formula	symmetry	method	conduction-band effective mass [m₀]
K$_{2}$PdH$_{3}$Cl	No. 38	LMBJ	1.85